Simulation summary

| Formula | System | Theory | Remark | Result |
|---|---|---|---|---|
| a-InGaZnO$_{4}$ model prepared by cooling at 270 K/ps | O atom (neighbours Ga at 1.83 Å (which has 4 O), In at 2.10 Å (5 O), In at 2.30 Å (5 O)), defect-free, quenched sample 3 | HSE06 ΔSCF on r2SCAN geometries | not checked against measurements; a learned potential made the glass | core-electron binding energy shift ΔCEBE of O 1s from the O mean in the defect-free film -0.16 eV |
| amorphous In-Ga-Zn oxide (In:Ga:Zn = 5:1:3) | O atom (neighbours Ga at 1.97 Å (which has 6 O), In at 2.10 Å (6 O), In at 2.11 Å (6 O), In at 2.40 Å (5 O)), defect-free, quenched sample 4 | LAK ΔSCF on r2SCAN geometries | not checked against measurements; a learned potential made the glass | core-electron binding energy shift ΔCEBE of O 1s from the O mean in the defect-free film -0.21 eV |
| all-amorphous Al$_{2}$O$_{3}$-on-SiO$_{2}$ stack | O atom (bonded to 2 Si at 1.77 to 1.79 Å and 1 Al at 1.91 Å; 4.6 Å from the defect's centre; 0.4 Å into the amorphous Al2O3 from the interface) at an O vacancy (charge +2; 0.6 Å into the amorphous Al2O3 from the interface) in a stack | HSE06 ΔSCF | atoms' shifts narrowly missed their lab check; one small model of the interface | O 1s BE shift vs. the same atom without the defect 3.10 eV |
| wurtzite BeO | F on the O site (F$_{\mathrm{O}}$), charge +1, atom: O with 4 Be at 1.58 to 1.68 Å, 2.7 Å from the defect | PBEsol ΔSCF on r2SCAN geometries | such values missed their lab check | O 1s core-level shift relative to the perfect crystal 0.80 eV |
| amorphous In-Ga-Zn oxide (In:Ga:Zn = 2:1:1) | O atom (neighbours Ga at 1.87 Å (which has 4 O), Zn at 1.96 Å (4 O), In at 2.21 Å (6 O), In at 2.59 Å (6 O)), defect-free, quenched sample 7 | HSE06 ΔSCF on r2SCAN geometries | not checked against measurements; a learned potential made the glass | core-electron binding energy shift ΔCEBE of O 1s from the O mean in the defect-free film 0.17 eV |
| all-amorphous Al$_{2}$O$_{3}$-on-In$_{3}$GaZn$_{2}$O$_{8}$ stack | O atom (bonded to 3 Al at 1.73 to 2.07 Å; 4.2 Å into the amorphous Al2O3 from the interface) in a stack | r2SCAN ΔSCF on HSE06 geometries | atoms' shifts narrowly missed their lab check; one small model of the interface; includes this model's interface dipole | O 1s core-level shift with respect to the mean binding energy in the a-In$_{3}$GaZn$_{2}$O$_{8}$ interior 0.44 eV |
| SiO$_{2}$ film on the Si(001) substrate in model 2 | O atom (bonded to 2 Si at 1.62 Å with an angle of 171°; 2.2 Å from the defect's centre; 2.0 Å into the amorphous SiO2 from the interface) at an O vacancy (charge 0; 1.4 Å into the amorphous SiO2 from the interface) in a stack | HSE06 ΔSCF | atoms' shifts narrowly missed their lab check; one small model of the interface | O 1s chemical shift from the average binding energy in the bulk-like region of the amorphous SiO$_{2}$ in the absence of the defect -0.42 eV |
| TiN(001)/amorphous Al$_{2}$O$_{3}$/TiN(001) with an excess of 5.2 O atoms nm⁻² | O atom (bonded to 5 Ti at 2.06 to 2.27 Å; 0.1 Å from the defect's centre; in the electrode's outer plane) at an N vacancy (in the electrode's outer plane) in a stack | LAK ΔSCF on r2SCAN geometries | atoms' shifts narrowly missed their lab check; one small model of the interface; the stack has a lower, rebuilt form; includes a wider rearrangement of the stack; atoms move off their sites; the shift's zero is unsure by a few tenths of an eV | ΔE$_{B}$(O 1s) relative to the mean E$_{B}$ 3 to 5.5 Å from the metal in amorphous Al$_{2}$O$_{3}$ without the defect -0.15 eV |
| wurtzite ZnO | Li on the Zn site (Li$_{\mathrm{Zn}}$), charge -1, atom: O with 3 Zn at 1.92 to 1.93 Å and 1 Li at 1.98 Å, 2.0 Å from the defect | HSE06 ΔSCF on r2SCAN geometries | such values missed their lab check | O 1s core-level shift relative to the perfect crystal -1.01 eV |
| Si(001)–Al$_{2}$O$_{3}$ interface | O atom (bonded to 1 Si at 1.61 Å and 1 Al at 1.69 Å with an angle of 145°; 0.5 Å into the amorphous Al2O3 from the interface) in a stack | r2SCAN ΔSCF on HSE06 geometries | atoms' shifts narrowly missed their lab check; one small model of the interface | O 1s core-level shift with respect to the mean binding energy in the a-Al$_{2}$O$_{3}$ interior -0.83 eV |
| amorphous oxide with a metal composition of In:Ga:Zn = 4:2:3 | O atom (neighbours Ga at 1.81 Å (which has 4 O), Zn at 1.92 Å (4 O), In at 2.23 Å (5 O); 3.45 Å from the defect) at an O vacancy (charge 0; the missing O was bonded to 2 In and 2 Zn; nearest metals In at 1.7 Å, In at 2.2 Å, Zn at 2.2 Å, Zn at 2.6 Å and In at 3.4 Å) | HSE06 ΔSCF on r2SCAN geometries | not checked against measurements; a learned potential made the glass | core-electron binding energy shift ΔCEBE of O 1s from the O mean in the defect-free film -0.32 eV |
| SiO2 on the polar faces of 4H-SiC | O atom (bonded to 2 Si at 1.60 to 1.62 Å with an angle of 166°; 0.9 Å into the amorphous SiO2 from the interface at the Si face (0001) of 4H-SiC) in a stack | r2SCAN ΔSCF on HSE06 geometries | atoms' shifts narrowly missed their lab check; one small model of the interface | O 1s core-level shift with respect to the mean binding energy in the a-SiO$_{2}$ interior -0.57 eV |
| amorphous oxide with a metal composition of In:Ga:Zn = 1:3:6 | O atom (of a hydroxyl; neighbours Zn at 1.97 Å (which has 4 O), In at 2.14 Å (5 O); H at 0.970 Å; 0.97 Å from the defect) at interstitial H (charge +1; as a hydroxyl; nearest metals Zn at 2.5 Å, Zn at 2.5 Å, In at 2.7 Å, Ga at 2.9 Å and Zn at 3.0 Å) | r2SCAN ΔSCF | a learned potential made the glass; the structure isn't a minimum in HSE06; without the cell's charged background, about 0.2 eV higher per unit of positive charge | core-electron binding energy shift ΔCEBE of O 1s from the O mean in the defect-free film 1.22 eV |
| amorphous In-Ga-Zn oxide (In:Ga:Zn = 1:2:1) | O atom (neighbours Ga at 1.86 Å (which has 4 O), Ga at 1.92 Å (5 O), In at 2.08 Å (6 O); 2.45 Å from the defect) at interstitial H (charge -1; as H on metal; nearest metals Zn at 1.7 Å, Ga at 1.9 Å, Ga at 2.5 Å, Ga at 2.8 Å and Zn at 3.1 Å) | r2SCAN ΔSCF | not checked against measurements; a learned potential made the glass; usually not the lowest form at this charge; includes a lasting rearrangement of the glass; without the cell's charged background, about 0.2 eV higher per unit of positive charge | core-electron binding energy shift ΔCEBE of O 1s from the O mean in the defect-free film -0.29 eV |
| amorphous HfO2 between TiN(001) electrodes | O atom (bonded to 3 Hf at 2.07 to 2.18 Å; 4.1 Å into the amorphous HfO2 from the electrode's outer plane) in a stack | PBEsol ΔSCF on r2SCAN geometries | atoms' shifts narrowly missed their lab check; one small model of the interface; the stack has a lower, rebuilt form; the shift's zero is unsure by a few tenths of an eV | core-level shift (CLS) of O 1s from its mean binding energy in amorphous HfO$_{2}$ between 3 and 5.5 Å from the metal -0.20 eV; initial-state term of ΔE$_{B}$(O 1s) relative to the mean E$_{B}$ at 3–5.5 Å from the metal in the a-HfO$_{2}$ -0.24 eV; final-state (relaxation) component of the O 1s chemical shift referenced to the mean peak position in amorphous HfO$_{2}$ at 3 to 5.5 Å from the metal 0.04 eV |
| all-amorphous HfO$_{2}$-on-SiO$_{2}$ stack | O atom (bonded to 1 Si at 1.62 Å and 2 Hf at 2.18 to 2.21 Å; 0.6 Å into the amorphous SiO2 from the interface) in a stack | PBEsol ΔSCF on HSE06 geometries | atoms' shifts narrowly missed their lab check; one small model of the interface; includes this model's interface dipole | O 1s core-level shift with respect to the mean binding energy in the a-HfO$_{2}$ interior 0.74 eV; O 1s binding energy shift without final-state screening, measured from the average line inside the amorphous HfO$_{2}$ 0.03 eV; final-state contribution to the O 1s core-level shift relative to the mean line inside the amorphous HfO$_{2}$ 0.71 eV |
| monoclinic HfO$_{2}$ | Zr-O pair (Zr$_{\mathrm{Hf}}$–O$_{\mathrm{i}}$), charge 0, on the O site with 3 Hf at 2.04 to 2.14 Å, atom: O with 1 O at 1.49 Å, 1 Zr at 2.19 Å and 2 Hf at 2.27 to 2.43 Å, part of the defect | HSE06 ΔSCF on r2SCAN geometries | such values missed their lab check | ΔE$_{B}$(O 1s) relative to the perfect-crystal O site average 2.32 eV |
| α-cristobalite SiO$_{2}$(101) with 4.9 Q³ silanols/nm² | O atom (in Cl3HOW; bonded to H and W) of the adsorbed product of the step O-WCl4* + H2O → O-WCl3(OH)* + HCl (earlier: WCl5 binds at O-H and loses Cl as HCl), coverage 0.61 per nm² | HSE06 ΔSCF on r2SCAN+rVV10 geometries | not checked against measurements; the product may have lower forms; less sure, as electrons probably drifted into a level that the hole pulls down | O 1s core-level shift with respect to O bound to 2 H atoms in gaseous H$_{2}$O -1.85 eV |
| amorphous oxide with a metal composition of In:Ga:Zn = 4:1:1 | O atom (neighbours Zn at 1.98 Å (which has 5 O), In at 2.13 Å (4 O), In at 2.16 Å (6 O), In at 2.22 Å (6 O); 2.96 Å from the defect) at an O vacancy (charge 0; the missing O was bonded to 2 In, 1 Ga and 1 Zn; nearest metals Ga at 1.3 Å, In at 2.0 Å, In at 2.4 Å, Zn at 2.5 Å and In at 3.5 Å) | LAK ΔSCF on r2SCAN geometries | not checked against measurements; a learned potential made the glass | core-electron binding energy shift ΔCEBE of O 1s from the O mean in the defect-free film 0.05 eV |
| bare Cu(111) slab | O atom (bonded to C, and to Cu of the surface) of intact adsorbed benzaldehyde, coverage 1.14 per nm² | RPBE ΔSCF on r2SCAN+rVV10 geometries | not checked against measurements | core-level O 1s binding-energy shift (relative to O bonded to C in gaseous benzaldehyde, after adding the adsorbate-free surface's work function) -2.40 eV |
| clean (100) surface of TiN | O atom (bonded to C, and to Ti of the surface; accepting an H bond from O) of intact adsorbed hexafluoroacetylacetone (enol), coverage 0.86 per nm² | RPBE ΔSCF on r2SCAN+rVV10 geometries | not checked against measurements; at best metastable, as a reacted form is lower | core-level O 1s binding-energy shift (relative to O bonded to C in gaseous Hhfac, after adding the adsorbate-free surface's work function) -4.65 eV |
| Si(100)-(2×1):H with H–Si–Si–H dimers | O atom (in C5H9O2; bonded to C, and to Si of the surface; accepting an H bond from O) of reacted acetylacetone (enol) (turned into C5H9O2 (with H from the slab, on Si)), coverage 0.85 per nm² | PBEsol ΔSCF on r2SCAN+rVV10 geometries | not checked against measurements; other products may be lower | O 1s binding energy shift relative to O bonded to C in gas-phase acetylacetone -0.91 eV |
| amorphous InZnO_x (In/Zn = 1/1) | O atom (neighbours Zn at 2.00 Å (which has 4 O), Zn at 2.04 Å (4 O), In at 2.11 Å (5 O), In at 2.29 Å (5 O)), defect-free, quenched sample 4 | LAK ΔSCF on r2SCAN geometries | not checked against measurements; a learned potential made the glass | core-electron binding energy shift ΔCEBE of O 1s from the O mean in the defect-free film 0.41 eV |
| bare Rh(111) slab | O atom (in C8H10O2Ru; bonded to C; one of 2 alike) of the adsorbed product of the step Ru(dmbd)(CO)3 → Ru(dmbd)(CO)2* + CO* (dmbd = 2,3-dimethylbutadiene), coverage 1.01 per nm² | PBEsol ΔSCF on r2SCAN+rVV10 geometries | not checked against measurements; the product may have lower forms | ΔE$_{B}$(O 1s) with Φ of the adsorbate-free surface added, referenced to the O site bonded to C in gaseous Ru(2,3-dimethylbutadiene)(CO)$_{3}$ -2.91 eV |
| orthorhombic Hf$_{0.5}$Zr$_{0.5}$O$_{2}$(100) slab supported on non-crystalline Al$_{2}$O$_{3}$ | O atom (bonded to 3 Al at 1.75 to 1.97 Å; 2.4 Å from the defect's centre; 2.4 Å into the amorphous Al2O3 from the interface) at interstitial H (charge -1; 2.3 Å into the amorphous Al2O3 from the interface) in a stack | HSE06 ΔSCF | atoms' shifts narrowly missed their lab check; one small model of the interface; the alloy is an ordered stand-in; includes a wider rearrangement of the stack; atoms move off their sites | O 1s BE shift vs. the same atom without the defect -0.89 eV |
| all-amorphous Y$_{2}$O$_{3}$-on-SiO$_{2}$ stack | O atom (bonded to 2 Si at 1.63 to 1.71 Å and 1 Y at 2.41 Å; 1.2 Å into the amorphous SiO2 from the interface) in a stack | r2SCAN ΔSCF on HSE06 geometries | atoms' shifts narrowly missed their lab check; one small model of the interface; includes this model's interface dipole | O 1s core-level shift with respect to the mean binding energy in the a-Y$_{2}$O$_{3}$ interior 3.01 eV |
| Ti$_{3}$AlC(001)/a-HfO$_{2}$/Ti$_{3}$AlC(001) stack | O atom (bonded to 1 Si at 1.65 Å and 2 Hf at 2.04 to 2.15 Å; bonded to the added Si; 4.6 Å into the amorphous HfO2 from the electrode's outer plane) at Si on Hf's site (3.2 Å into the amorphous HfO2 from the electrode's outer plane) in a stack | LAK ΔSCF on r2SCAN geometries | atoms' shifts narrowly missed their lab check; one small model of the interface; the stack's own moments are left out | O 1s BE shift vs. the same atom without the defect 1.56 eV |
| tetragonal SrTiO$_{3}$ | Y on the Ti site (Y$_{\mathrm{Ti}}$), charge -1, atom: O with 1 Ti at 1.85 Å, 1 Y at 2.14 Å and 4 Sr at 2.55 to 3.13 Å, 2.1 Å from the defect | HSE06 ΔSCF on r2SCAN geometries | such values missed their lab check | ΔE$_{B}$(O 1s) relative to the same site in the perfect lattice -0.10 eV; ΔE$_{B}$(O 1s) relative to the perfect-crystal O site average -0.09 eV |
| periclase (MgO) | Zr on the Mg site (Zr$_{\mathrm{Mg}}$), charge +2, atom: O with 1 Zr at 2.09 Å and 5 Mg at 2.16 to 2.17 Å, 2.1 Å from the defect | r2SCAN ΔSCF | such values missed their lab check | O 1s core-level shift relative to the perfect crystal 1.49 eV; O 1s initial-state CLS vs. defect-free bulk 1.83 eV; final-state contribution to the O 1s core-level shift relative to the perfect crystal -0.34 eV |
| amorphous InGaZnO$_{4}$ with an amorphous SiO$_{2}$ overlayer (model #2) | O atom (bonded to 1 H at 0.97 Å and 2 Ga at 1.95 Å; bonded to the added H; 4.1 Å into the amorphous InGaZnO4 from the interface) at N on O's site with added H (charge +4; spin moment 2 μB; 2.6 Å into the amorphous InGaZnO4 from the interface) in a stack | HSE06 ΔSCF | atoms' shifts narrowly missed their lab check; one small model of the interface; the mean of any spin-split line; includes a wider rearrangement of the stack | O 1s chemical shift from the average binding energy in the bulk-like region of the amorphous InGaZnO$_{4}$ in the absence of the defect 3.49 eV |
| Al2O3 on Al0.25Ga0.75N(0001) | O atom (bonded to 3 Al at 1.76 to 1.86 Å; 2.5 Å from the defect's centre; 2.9 Å into the amorphous Al2O3 from the interface at the N face (000-1) of Al0.25Ga0.75N) at an O vacancy (charge +2; 1.1 Å into the amorphous Al2O3 from the interface at the N face (000-1) of Al0.25Ga0.75N) in a stack | r2SCAN ΔSCF on HSE06 geometries | atoms' shifts narrowly missed their lab check; one small model of the interface; the glass has partly ordered; includes a wider rearrangement of the stack | O 1s chemical shift from the average binding energy in the bulk-like region of the amorphous Al$_{2}$O$_{3}$ in the absence of the defect 1.14 eV |
| amorphous HfO2 and amorphous SiO2 between TiN(001) electrodes with 1.7 more O per nm² | O atom (bonded to 3 Hf at 2.05 to 2.25 Å; 2.8 Å from the defect's centre; 4.3 Å into the amorphous HfO2 from the electrode's outer plane) at N on O's site (2.0 Å into the amorphous HfO2 from the electrode's outer plane) in a stack | r2SCAN ΔSCF | atoms' shifts narrowly missed their lab check; one small model of the interface; the shift's zero is unsure by a few tenths of an eV | ΔE$_{B}$(O 1s) relative to the mean E$_{B}$ 3 to 5.5 Å from the metal in amorphous HfO$_{2}$ without the defect -0.12 eV |